First-principles data

We ran HSE06 on CsKInBi in R3m (at 0.5 GPa) and found that its a is 5.312 Å, its c is 21.31 Å, its ρ is 4.743 g/cm3, its mean NN distance is 3.416 Å, its shortest center-to-vertex distance in the Cs coordination polyhedron is 3.704 Å and its maximum distance from Cs to its first-shell neighbors is 3.888 Å. We ran PBEsol on YGeTaO<sub>6</sub> in No. 149 (remark: without LO-TO splitting) and found that its highest optical phonon frequency at Γ is 750 cm⁻¹. When Rh5CuAl6 in Cmmm is calculated with optB86b-vdW, the electronic DOS in a window of about ±0.4 eV centered on the Fermi energy is 0.387 states/eV per atom. When Ni5Ge in C2/m (on the lattice of Pd5Ge) is calculated with PBEsol, the electronic DOS in a window of about ±0.4 eV centered on the Fermi energy is 1.768 states/eV per atom, the spin polarization near E<sub>F</sub> is -32.41 % and the maximum atom-resolved spin moment is 0.427 Bohr magnetons. We ran PET-OMAD-S (machine-learned potential) on CdAs2 in I4122 (+1.6% biaxial strain in the (100) plane, other dimensions held) and found that its strain-induced change in total energy is 3.765 meV/atom and its avg. in-plane stress (+ = tension) is 1.459 GPa. When BaCaCuZn₄Ge₃ in P4̄m2 ((001)-plane biaxial strain: +3%, cell clamped out of plane) is calculated with HSE06, the electronic DOS in a window of about ±0.4 eV centered on the Fermi energy is 0.287 states/eV per atom, the strain-induced change in total energy is 13.35 meV/atom and the avg. in-plane stress (+ = tension) is 3.206 GPa. When Ru2Si in P-62m is calculated with PBEsol, the V/N is 13 Å³ per atom. When Fe5Te4 in I4/m is calculated with MACE-MPA-0 (machine-learned potential), the bulk modulus B<sub>0</sub> is 53 GPa. When IrCuAl<sub>2</sub> in No. 67 (at 1.5 GPa) is calculated with HSE12s+SOC, the electronic DOS in a window of about ±0.2 eV centered on the Fermi energy is 0.051 states/eV per atom. When cobalt phosphosulfide (CoPS) in No. 14 is calculated with PBEsol, the formation energy from the elements is -0.7 eV atom⁻¹. When La<sub>2</sub>SnBr<sub>2</sub> in No. 164 is calculated with MVS, the hole effective mass (harmonic mean over directions) is 0.724 mₑ. We ran PBEsol on La<sub>3</sub>RhTe<sub>2</sub> in No. 139 and found that its minimum optical phonon frequency ω<sub>min</sub> at the Γ point (imaginary modes negative) is 43.65 cm⁻¹. We ran HSEsol+SOC on CaSF in C2/m (remark: without LO-TO splitting) and found that its highest optical phonon frequency at Γ is 566 cm⁻¹. We ran r²SCAN on Sr2LuNbO6 in C2/m (remark: doubtful) and found that its effective mass of electrons is 0.83 mₑ. We ran PBEsol on HfRhCoGa in F-43m (remark: without LO-TO splitting) and found that its highest optical phonon frequency at Γ is 194 cm⁻¹. When CdZnSeTe in R3m is calculated with r²SCAN, the formation energy from the elements is -0.6 eV atom⁻¹. We ran rVV10 on FeSn<sub>2</sub>C<sub>6</sub>P<sub>6</sub> in No. 162 and found that its transverse sound velocity v<sub>t</sub> of the polycrystalline aggregate is 1.810 km s⁻¹ and its elastic-constant Debye temperature T<sub>D</sub> is 216.0 K. We ran r²SCAN on RhPtAgAl in No. 216 (at 5 GPa) and found that its electronic DOS in a window of about ±0.2 eV centered on the Fermi energy is 0.543 states/eV per atom and its ⟨v<sub>F</sub>⟩ is 4.759 10⁵ m/s. We ran r²SCAN on Fe<sub>3</sub>PtPdNi<sub>7</sub> in No. 47 (+3.6% shear, axes [010] and [001]) and found that its magnetic moment is 1.3 μB per atom. We ran r²SCAN on Gd2Ni8PbGe in Immm and found that its calculated band gap E<sub>g</sub> is 0.0 eV. When Sn4Zn4Te3Se5 in Cmm2 (Cmm2 order with 42% unlike pairs) is calculated with r2SCAN+rVV10, the V/N is 28 Å³ per atom. When Rb<sub>2</sub>Ag<sub>2</sub>SnSe<sub>4</sub> in No. 21 is calculated with PET-MAD-S 1.6 (machine-learned potential), the isotropic shear modulus μ (Hill approximation) is 5.95 GPa, the aggregate Young's modulus Y (VRH) is 15.94 GPa, the Poisson's ratio ν<sub>H</sub> in the Hill approximation is 0.341, the longitudinal sound velocity v<sub>l</sub> (polycrystalline) is 2.258 km s⁻¹, the transverse sound velocity v<sub>t</sub> of the polycrystalline aggregate is 1.110 km s⁻¹ and the elastic-constant Debye temperature T<sub>D</sub> is 117.6 K. We ran HSE06 on Ca<sub>2</sub>Ni<sub>4</sub>AgSn<sub>3</sub> in No. 115 and found that its calculated band gap E<sub>g</sub> is 0.0 eV. We ran r²SCAN on InGa<sub>3</sub>Sb<sub>2</sub>As<sub>2</sub> in No. 156 and found that its V/N is 27 Å³ per atom. We ran r²SCAN on Mg2Pd6B in Fm-3m and found that its V/N is 15 Å³ per atom. We ran r²SCAN on LaGaB<sub>2</sub>O<sub>6</sub> in No. 148 and found that its calculated min. direct gap is 5.485 eV. We ran r²SCAN on calcium peroxide (CaO<sub>2</sub>) in No. 141 and found that its E − E(I4/mmm) is 757.9 meV/atom. We ran PBEsol+DMFT on V2MoS8 in Cmm2 (at 1.5 GPa) and found that its maximum PM-phase persistent d-shell moment is 0.136 Bohr magnetons, its largest instantaneous d-electron local moment is 1.737 Bohr magnetons and its quasiparticle mass enhancement is 1.091. When TaMoSi<sub>2</sub>C<sub>4</sub> in No. 156 (P3m1 ordering, 20% unlike pairs) is calculated with r²SCAN, the a is 3.149 Å, the c is 11.04 Å, the ρ is 6.679 g/cm3 and the mean NN distance is 1.952 Å. When Hf4Mo in Fmmm is calculated with r²SCAN, the ρ is 12.98 g/cm3, the mean NN distance is 2.837 Å, the a is 3.332 Å, the unit-cell parameter b is 5.146 Å, the c is 24.17 Å and the shortest distance between molybdenum and a neighbouring atom is 2.689 Å. When SrAg<sub>2</sub>Si<sub>2</sub> in No. 139 ((001) plane strained biaxially by +2%) is calculated with LDA, the calculated band gap E<sub>g</sub> is 0.0 eV. When MgCdSSe in No. 160 is calculated with r²SCAN, the calculated band gap E<sub>g</sub> is 1.8 eV.